Simulation summary

HCaOCl (P6_3mc), phosphorus on the oxygen site (PO), with 25% phosphorus | DFT (PBE) (remark: doubtful: the moment doesn't fit the electron count, so bands are partly filled on this k-mesh) | net spin magnetic moment per cell: 0.750 μB | highest spin moment of any atom: 0.316 μB
Cu2O (Pn-3m), neutral H interstitial, 24-atom cell | DFT (PBEsol) (remark: doubtful) | net spin magnetic moment per cell: 0.372 μB | highest spin moment of any atom: 0.049 μB
Na2PtH6 (Fm-3m), lead on the sodium site (PbNa), 1 of 8 replaced | LAK (remark: doubtful) | net spin magnetic moment per cell: 0.333 μB | highest spin moment of any atom: 0.030 μB
LiMg6GaO8 (P4/mmm), gold on the magnesium site (AuMg) (site 2 of 3), 1 of 12 replaced | DFT (PBE) | net spin magnetic moment per cell: 1 μB | highest spin moment of any atom: 0.482 μB